Relaxed structures from a DFT study of Y on Cd's site in Mg3CdTe4 (P-43m)

They can include metastable forms and reference structures, such as a clean host or a free molecule. Learned potentials proposed many of the starting structures, and made any amorphous part.

A periodic cell (Cd5Mg18Te24Y, net moment 1 μB), relaxed in HSE06:
48
Lattice="6.4584 -6.4584 6.4584 6.4584 -6.4584 -6.4584 6.4584 12.9167 0" pbc="T T T"
Te 7.985 -4.944 -4.971
Te 11.245 -1.674 -4.819
Te 11.192 4.736 -4.591
Mg 9.654 -6.444 -3.288
Mg 6.487 -3.256 -3.296
Mg 9.655 0.008 -3.281
Mg 12.888 -3.248 -3.228
Mg 12.968 3.111 -3.154
Mg 9.579 6.524 -3.154
Te 11.174 -11.057 -1.699
Te 8.094 -8.082 -1.667
Te 4.847 -4.807 -1.666
Te 11.239 -4.845 -1.659
Te 1.853 -1.725 -1.698
Te 8.089 -1.652 -1.681
Te 14.474 -1.634 -1.613
Te 11.251 1.575 -1.624
Te 4.85 1.66 -1.644
Te 8.046 4.805 -1.623
Mg 16.25 -3.13 -0.11
Cd 12.948 -6.416 -0.032
Mg 9.666 -3.238 -0.025
Cd 6.485 0.005 -0.04
Mg 3.209 3.192 -0.002
Mg 9.671 3.212 -0.033
Cd 12.906 6.449 -0.05
Cd 12.889 0.004 0.058
Mg 16.046 3.308 0.092
Cd 6.463 6.422 0.063
Mg 9.752 9.588 0.081
Te 11.332 -8.071 1.602
Te 8.076 -4.842 1.621
Te 14.601 -4.768 1.556
Te 11.252 -1.673 1.633
Te 4.832 -1.601 1.605
Te 8.091 1.631 1.636
Te 11.271 4.822 1.564
Te 14.455 1.697 1.702
Te 8.15 7.998 1.701
Mg 9.777 -6.411 3.173
Mg 6.503 -3.15 3.172
Mg 12.94 -3.244 3.18
Mg 9.693 -0.012 3.22
Mg 12.789 3.352 3.357
Mg 9.793 6.331 3.354
Te 8.114 -1.634 4.826
Te 11.299 1.559 4.845
Y 12.623 6.183 6.193

A periodic cell (Cd5Mg18Te24Y, charge -1), relaxed in HSE06:
48
Lattice="6.4584 -6.4584 6.4584 6.4584 -6.4584 -6.4584 6.4584 12.9167 0" pbc="T T T"
Te 8 -4.923 -4.952
Te 11.226 -1.696 -4.836
Te 11.227 4.768 -4.552
Mg 9.645 -6.478 -3.302
Mg 6.465 -3.244 -3.309
Mg 9.628 0.037 -3.348
Mg 12.841 -3.275 -3.234
Mg 12.99 3.057 -3.192
Mg 9.537 6.551 -3.191
Te 11.222 -4.893 -1.658
Te 4.83 -4.798 -1.682
Te 1.884 -1.714 -1.652
Te 8.087 -1.642 -1.709
Te 11.246 1.542 -1.65
Te 4.866 1.659 -1.678
Te 8.019 4.803 -1.658
Te 14.552 4.807 -1.678
Te 11.165 -11.036 -1.642
Te 14.32 -1.634 -1.598
Mg 16.58 -2.8 -0.465
Mg 9.658 -3.247 -0.051
Cd 6.479 -0.003 -0.053
Mg 9.637 3.181 -0.111
Cd 12.912 6.455 -0.105
Cd 13.01 -6.355 0.017
Mg 3.206 3.186 -0.035
Cd 12.901 0.091 0.138
Mg 15.999 3.29 0.141
Cd 6.539 6.417 0.138
Mg 9.713 9.528 0.118
Te 11.247 4.799 1.417
Te 14.706 -4.672 1.464
Te 11.333 -8.043 1.582
Te 8.058 -4.848 1.619
Te 11.235 -1.688 1.608
Te 4.835 -1.622 1.584
Te 8.084 1.624 1.631
Te 14.368 1.803 1.807
Te 8.244 7.898 1.8
Mg 12.974 -3.272 3.107
Mg 9.765 -6.425 3.179
Mg 6.465 -3.175 3.188
Mg 9.674 -0.055 3.209
Mg 12.444 3.657 3.666
Mg 10.093 5.984 3.663
Te 8.075 -1.645 4.821
Te 11.309 1.411 4.857
Y 12.611 6.164 6.176

A periodic cell (Cd5Mg18Te24Y, net moment 1 μB), relaxed in HSE06:
48
Lattice="6.4584 -6.4584 6.4584 6.4584 -6.4584 -6.4584 6.4584 12.9167 0" pbc="T T T"
Y 6.462 -6.447 -6.457
Te 11.291 -1.617 -4.806
Te 8.082 1.62 -4.803
Te 8.185 -4.739 -4.726
Te 11.191 4.75 -4.734
Mg 9.73 -6.451 -3.186
Mg 6.465 -3.186 -3.195
Mg 12.913 -3.228 -3.222
Mg 9.688 0.001 -3.218
Mg 6.455 3.229 -3.222
Mg 12.902 3.193 -3.2
Mg 9.641 6.453 -3.191
Te 4.836 -4.833 -1.645
Te 11.307 -4.815 -1.599
Te 8.099 -1.608 -1.604
Te 14.559 -1.646 -1.639
Te 4.81 1.645 -1.639
Te 11.276 1.611 -1.605
Te 8.067 4.815 -1.605
Te 14.535 4.833 -1.647
Cd 6.457 -6.459 0.003
Cd 12.939 -6.47 0
Mg 16.114 -3.26 0.004
Mg 3.255 -3.247 -0.009
Mg 9.685 -3.228 0.008
Cd 6.458 0.035 0.001
Cd 12.916 -0.033 0.002
Mg 9.687 3.229 0.006
Mg 16.118 3.247 -0.011
Mg 3.258 3.264 0.002
Cd 6.436 6.468 -0.005
Te 11.3 -8.111 1.606
Te 8.09 -4.822 1.635
Te 4.811 -1.604 1.61
Te 11.279 -1.645 1.648
Te 8.092 1.649 1.648
Te 14.556 1.612 1.612
Te 11.277 4.826 1.635
Te 8.066 8.115 1.604
Mg 9.726 -6.46 3.185
Mg 6.454 -3.187 3.191
Mg 9.684 0.001 3.223
Mg 12.909 3.189 3.191
Mg 9.639 6.463 3.187
Te 8.169 -8.169 4.716
Te 11.202 8.166 4.717
Te 8.104 -1.641 4.815
Te 11.265 1.64 4.817

A periodic cell (Cd5Mg18Te24Y, charge -3), relaxed in HSE06:
48
Lattice="6.4584 -6.4584 6.4584 6.4584 -6.4584 -6.4584 6.4584 12.9167 0" pbc="T T T"
Te 11.398 4.862 -4.881
Te 8.157 1.743 -4.769
Te 8.48 -4.833 -4.439
Mg 6.028 -3.559 -3.825
Mg 9.853 6.612 -3.36
Mg 9.684 -0.082 -3.274
Mg 6.499 3.337 -3.211
Mg 13.014 3.281 -3.205
Mg 9.912 -6.711 -3.038
Te 7.97 -1.699 -1.835
Te 14.484 -1.669 -1.669
Te 11.291 1.625 -1.712
Te 8.178 4.956 -1.702
Te 4.845 -4.806 -1.561
Te 11.349 -4.787 -1.579
Te 5.023 1.754 -1.528
Te 14.737 4.587 -1.476
Te 8.044 11.246 -1.441
Mg 2.696 2.83 -0.43
Cd 6.598 -6.527 -0.158
Mg 9.613 -3.14 -0.156
Mg 9.692 3.243 -0.1
Y 12.96 -12.267 0.005
Mg 16.177 -3.17 -0.006
Cd 6.496 -0.15 -0.011
Cd 12.881 0.017 -0.008
Cd 6.364 6.38 -0.02
Mg 3.342 -3.19 0.131
Cd 12.769 -6.37 0.294
Mg 10.385 -10.052 0.514
Te 8.084 -4.756 1.463
Te 4.679 4.729 1.481
Te 11.34 4.778 1.542
Te 8.008 8.076 1.546
Te 11.214 -1.607 1.629
Te 14.507 1.645 1.62
Te 8.088 1.687 1.555
Te 5.069 -1.784 1.785
Te 10.999 -7.684 1.98
Mg 9.553 6.312 3.014
Mg 6.355 3.243 3.117
Mg 9.651 0.112 3.217
Mg 12.983 3.284 3.255
Mg 9.264 -5.94 3.722
Mg 6.941 -3.631 3.751
Te 10.962 8.11 4.467
Te 11.295 1.693 4.8
Te 8.017 -1.297 4.924

A periodic cell (Cd5Mg18Te24Y, charge -2, net moment 1 μB), relaxed in HSE06:
48
Lattice="6.4584 -6.4584 6.4584 6.4584 -6.4584 -6.4584 6.4584 12.9167 0" pbc="T T T"
Te 11.396 4.888 -4.862
Te 8.169 1.746 -4.786
Te 8.377 -4.826 -4.462
Mg 6.266 -3.273 -3.495
Mg 9.701 -0.061 -3.298
Mg 9.755 6.481 -3.268
Mg 12.998 3.251 -3.224
Mg 9.9 -6.674 -3.074
Te 8.01 -1.645 -1.762
Te 14.502 -1.672 -1.672
Te 11.299 1.615 -1.705
Te 4.832 -4.819 -1.633
Te 11.359 -4.799 -1.599
Te 5.009 1.685 -1.56
Te 8.127 4.89 -1.649
Te 14.691 4.648 -1.505
Te 8.056 11.202 -1.461
Mg 2.737 2.836 -0.427
Y 12.992 -12.332 -0.061
Cd 6.546 -6.492 -0.139
Mg 9.661 -3.164 -0.138
Mg 9.704 3.218 -0.073
Mg 16.2 -3.162 -0.01
Cd 12.917 0.018 -0.016
Cd 6.331 6.38 0.002
Mg 3.345 -3.237 0.112
Cd 6.467 -0.128 0.054
Cd 12.829 -6.369 0.234
Mg 10.071 -9.798 0.287
Te 8.111 -4.784 1.455
Te 4.662 4.705 1.483
Te 8.017 8.053 1.545
Te 11.242 -1.609 1.618
Te 14.562 1.618 1.637
Te 8.098 1.675 1.576
Te 11.343 4.792 1.557
Te 5.038 -1.808 1.782
Te 11.069 -7.766 1.901
Mg 9.566 6.326 3.045
Mg 6.372 3.251 3.118
Mg 12.939 -3.161 3.233
Mg 9.678 0.095 3.209
Mg 12.982 3.252 3.231
Mg 6.932 -3.614 3.7
Mg 9.209 -5.941 3.752
Te 10.976 8.13 4.534
Te 11.3 1.687 4.794
Te 8.045 -1.334 4.895

A periodic cell (Cd5Mg18Te24Y, charge +1), relaxed in DD-RSH-CAM:
48
Lattice="6.4584 -6.4584 6.4584 6.4584 -6.4584 -6.4584 6.4584 12.9167 0" pbc="T T T"
Y 6.455 -6.45 -6.454
Te 8.161 -4.751 -4.758
Te 11.288 -1.625 -4.801
Te 8.084 1.626 -4.797
Te 11.213 4.753 -4.766
Mg 9.742 -6.47 -3.179
Mg 6.441 -3.17 -3.179
Mg 9.688 0.001 -3.224
Mg 12.931 3.176 -3.182
Mg 9.634 6.47 -3.183
Te 8.082 -8.081 -1.653
Te 4.835 -4.836 -1.654
Te 11.289 -4.803 -1.62
Te 8.111 -1.628 -1.619
Te 14.551 -1.635 -1.637
Te 4.816 1.633 -1.638
Te 11.265 1.63 -1.62
Te 8.085 4.803 -1.625
Cd 6.459 -6.458 0.01
Cd 12.928 -6.449 -0.006
Mg 3.279 -3.273 0.015
Mg 16.085 -3.284 -0.027
Mg 9.691 -3.224 0.013
Cd 6.477 0.023 -0.002
Cd 12.896 -0.02 0.001
Mg 9.681 3.225 0.01
Mg 3.285 3.282 -0.026
Mg 16.096 3.272 0.017
Cd 6.448 6.448 -0.009
Te 11.289 -8.105 1.618
Te 8.091 -4.819 1.639
Te 4.812 -1.616 1.618
Te 14.557 1.62 1.622
Te 11.278 4.822 1.637
Te 8.081 8.109 1.615
Te 11.273 -1.642 1.652
Te 8.098 1.645 1.651
Mg 9.729 -6.432 3.181
Mg 6.486 -3.172 3.181
Mg 12.906 -3.23 3.231
Mg 9.684 0 3.224
Mg 6.461 3.229 3.231
Mg 12.878 3.173 3.182
Mg 9.633 6.43 3.178
Te 4.758 -4.76 4.748
Te 8.099 -1.636 4.822
Te 11.271 1.633 4.822
Te 14.605 4.76 4.754

A periodic cell (Cd5Mg18Te24Y, net moment 1 μB), relaxed in DD-RSH-CAM with forces of up to 0.11 eV/Å left:
48
Lattice="6.4584 -6.4584 6.4584 6.4584 -6.4584 -6.4584 6.4584 12.9167 0" pbc="T T T"
Te 7.991 -4.933 -4.955
Te 11.238 -1.677 -4.819
Te 11.201 4.745 -4.601
Mg 9.653 -6.453 -3.287
Mg 6.475 -3.257 -3.291
Mg 9.656 0.009 -3.277
Mg 12.888 -3.247 -3.232
Mg 12.965 3.12 -3.157
Mg 9.585 6.52 -3.159
Te 11.18 -11.072 -1.692
Te 8.091 -8.083 -1.66
Te 4.842 -4.814 -1.661
Te 11.238 -4.845 -1.668
Te 1.844 -1.715 -1.691
Te 8.089 -1.659 -1.685
Te 4.849 1.66 -1.652
Te 14.48 -1.641 -1.621
Te 11.252 1.58 -1.624
Te 8.052 4.806 -1.624
Mg 16.248 -3.13 -0.099
Cd 12.947 -6.417 -0.035
Mg 9.668 -3.24 -0.026
Cd 6.484 0.003 -0.043
Mg 3.206 3.191 -0.008
Mg 9.671 3.212 -0.029
Cd 12.907 6.45 -0.041
Cd 12.895 0.004 0.054
Mg 16.054 3.304 0.084
Cd 6.459 6.423 0.059
Mg 9.75 9.597 0.075
Te 11.325 -8.071 1.605
Te 8.081 -4.836 1.63
Te 14.598 -4.773 1.561
Te 11.251 -1.67 1.63
Te 4.836 -1.605 1.608
Te 8.094 1.63 1.639
Te 11.269 4.816 1.571
Te 14.469 1.696 1.696
Te 8.143 8.011 1.693
Mg 9.771 -6.416 3.179
Mg 6.496 -3.157 3.181
Mg 12.94 -3.24 3.18
Mg 9.695 -0.012 3.221
Mg 9.79 6.339 3.349
Mg 12.797 3.35 3.356
Te 8.113 -1.636 4.82
Te 11.292 1.568 4.843
Y 12.626 6.177 6.188

A periodic cell (Cd5Mg18Te24Y, charge -1), relaxed in DD-RSH-CAM:
48
Lattice="6.4584 -6.4584 6.4584 6.4584 -6.4584 -6.4584 6.4584 12.9167 0" pbc="T T T"
Te 8.003 -4.918 -4.945
Te 11.219 -1.699 -4.831
Te 11.224 4.763 -4.546
Mg 9.645 -6.478 -3.304
Mg 6.463 -3.245 -3.309
Mg 9.628 0.037 -3.345
Mg 12.84 -3.275 -3.235
Mg 12.991 3.059 -3.191
Mg 9.537 6.552 -3.193
Te 11.217 -4.89 -1.664
Te 4.825 -4.796 -1.685
Te 1.889 -1.716 -1.656
Te 8.09 -1.649 -1.713
Te 11.243 1.548 -1.654
Te 4.861 1.662 -1.684
Te 8.024 4.8 -1.664
Te 14.557 4.806 -1.682
Te 11.16 -11.034 -1.645
Te 14.325 -1.637 -1.604
Mg 16.58 -2.799 -0.464
Mg 9.658 -3.248 -0.05
Cd 6.48 -0.003 -0.055
Mg 9.637 3.182 -0.11
Cd 12.913 6.455 -0.105
Cd 13.01 -6.355 0.016
Mg 3.205 3.185 -0.035
Cd 12.9 0.09 0.136
Mg 15.999 3.29 0.141
Cd 6.539 6.417 0.137
Mg 9.713 9.528 0.118
Te 11.243 4.794 1.423
Te 14.712 -4.669 1.469
Te 11.33 -8.048 1.585
Te 8.061 -4.843 1.625
Te 11.229 -1.691 1.612
Te 4.832 -1.626 1.587
Te 8.091 1.627 1.636
Te 14.371 1.807 1.809
Te 8.247 7.903 1.802
Mg 12.974 -3.272 3.107
Mg 9.765 -6.426 3.177
Mg 6.463 -3.176 3.188
Mg 9.674 -0.055 3.212
Mg 12.446 3.658 3.666
Mg 10.093 5.985 3.662
Te 8.077 -1.652 4.817
Te 11.307 1.418 4.853
Y 12.611 6.164 6.177

A periodic cell (Cd5Mg18Te24Y, charge -2, net moment 1 μB), relaxed in DD-RSH-CAM:
48
Lattice="6.4584 -6.4584 6.4584 6.4584 -6.4584 -6.4584 6.4584 12.9167 0" pbc="T T T"
Te 11.403 4.892 -4.873
Te 8.172 1.74 -4.787
Te 8.365 -4.825 -4.46
Mg 6.269 -3.273 -3.481
Mg 9.709 -0.06 -3.296
Mg 9.761 6.481 -3.274
Mg 12.998 3.256 -3.228
Mg 9.895 -6.67 -3.077
Te 8.022 -1.645 -1.763
Te 14.508 -1.679 -1.673
Te 11.3 1.625 -1.704
Te 8.129 4.887 -1.652
Te 4.822 -4.814 -1.632
Te 11.355 -4.795 -1.605
Te 5.002 1.698 -1.571
Te 14.695 4.644 -1.515
Te 8.048 11.2 -1.463
Mg 2.727 2.829 -0.424
Y 13.007 -12.352 -0.071
Cd 6.546 -6.491 -0.132
Mg 9.663 -3.164 -0.134
Mg 9.704 3.219 -0.073
Mg 16.203 -3.163 -0.008
Cd 6.461 -0.123 0.048
Cd 12.92 0.017 -0.019
Cd 6.333 6.381 0.003
Mg 3.338 -3.226 0.112
Cd 12.831 -6.375 0.225
Mg 10.064 -9.8 0.287
Te 8.116 -4.778 1.467
Te 4.664 4.701 1.49
Te 8.022 8.062 1.55
Te 11.244 -1.608 1.62
Te 14.562 1.623 1.643
Te 8.096 1.68 1.576
Te 11.335 4.787 1.562
Te 5.029 -1.806 1.787
Te 11.077 -7.783 1.9
Mg 9.563 6.328 3.047
Mg 6.373 3.252 3.119
Mg 12.944 -3.16 3.227
Mg 9.678 0.099 3.206
Mg 12.977 3.253 3.234
Mg 6.925 -3.619 3.71
Mg 9.207 -5.95 3.755
Te 10.972 8.125 4.543
Te 11.297 1.69 4.794
Te 8.055 -1.34 4.884

A periodic cell (Cd5Mg18Te24Y, net moment 1 μB), relaxed in DD-RSH-CAM:
48
Lattice="6.4584 -6.4584 6.4584 6.4584 -6.4584 -6.4584 6.4584 12.9167 0" pbc="T T T"
Y 6.463 -6.447 -6.456
Te 11.285 -1.62 -4.801
Te 8.088 1.623 -4.798
Te 8.188 -4.734 -4.72
Te 11.187 4.746 -4.728
Mg 9.73 -6.451 -3.187
Mg 6.463 -3.187 -3.194
Mg 12.913 -3.228 -3.222
Mg 9.688 0.001 -3.216
Mg 6.454 3.229 -3.223
Mg 12.904 3.194 -3.199
Mg 9.641 6.454 -3.192
Te 14.54 4.831 -1.651
Te 4.831 -4.832 -1.648
Te 11.302 -4.812 -1.605
Te 8.101 -1.615 -1.608
Te 14.564 -1.649 -1.645
Te 4.805 1.648 -1.644
Te 11.273 1.618 -1.609
Te 8.072 4.811 -1.611
Cd 6.458 -6.459 0.004
Cd 12.94 -6.47 -0.002
Mg 16.114 -3.26 0.004
Mg 3.255 -3.247 -0.009
Mg 9.685 -3.229 0.009
Cd 6.459 0.035 0
Cd 12.916 -0.034 0.001
Mg 9.687 3.23 0.007
Mg 16.118 3.247 -0.011
Mg 3.258 3.263 0.003
Cd 6.436 6.468 -0.006
Te 11.297 -8.116 1.609
Te 8.093 -4.817 1.641
Te 4.808 -1.608 1.613
Te 14.559 1.616 1.615
Te 11.274 4.822 1.641
Te 8.069 8.12 1.607
Te 11.272 -1.648 1.652
Te 8.098 1.652 1.652
Mg 9.726 -6.46 3.184
Mg 6.451 -3.188 3.192
Mg 9.684 0.001 3.226
Mg 12.911 3.19 3.192
Mg 9.639 6.464 3.185
Te 8.175 -8.171 4.713
Te 11.197 8.168 4.714
Te 8.107 -1.647 4.811
Te 11.262 1.646 4.813

A periodic cell (Cd5Mg18Te24Y, charge -3), relaxed in DD-RSH-CAM:
48
Lattice="6.4584 -6.4584 6.4584 6.4584 -6.4584 -6.4584 6.4584 12.9167 0" pbc="T T T"
Te 11.399 4.865 -4.883
Te 8.161 1.749 -4.769
Te 8.469 -4.845 -4.448
Mg 6.029 -3.56 -3.822
Mg 9.851 6.609 -3.359
Mg 9.685 -0.079 -3.276
Mg 6.5 3.337 -3.213
Mg 13.012 3.281 -3.209
Mg 9.908 -6.707 -3.042
Te 7.98 -1.697 -1.833
Te 14.488 -1.674 -1.673
Te 11.288 1.629 -1.715
Te 8.181 4.95 -1.704
Te 4.838 -4.803 -1.565
Te 11.348 -4.785 -1.581
Te 5.018 1.761 -1.535
Te 14.735 4.59 -1.486
Te 8.04 11.248 -1.439
Mg 2.696 2.83 -0.427
Cd 6.596 -6.524 -0.154
Mg 9.616 -3.142 -0.154
Mg 9.693 3.242 -0.1
Y 12.96 -12.278 0.006
Mg 16.18 -3.168 -0.006
Cd 6.492 -0.146 -0.012
Cd 12.884 0.018 -0.009
Cd 6.365 6.383 -0.022
Mg 3.338 -3.189 0.129
Cd 12.771 -6.371 0.292
Mg 10.382 -10.053 0.513
Te 8.09 -4.751 1.471
Te 4.682 4.73 1.489
Te 11.335 4.774 1.547
Te 11.213 -1.608 1.632
Te 14.51 1.648 1.629
Te 8.091 1.691 1.557
Te 8.013 8.078 1.55
Te 5.058 -1.785 1.785
Te 10.997 -7.692 1.982
Mg 9.557 6.315 3.019
Mg 6.356 3.241 3.118
Mg 9.652 0.114 3.216
Mg 12.982 3.287 3.258
Mg 9.266 -5.945 3.721
Mg 6.938 -3.631 3.751
Te 10.972 8.097 4.478
Te 11.29 1.698 4.795
Te 8.025 -1.302 4.917
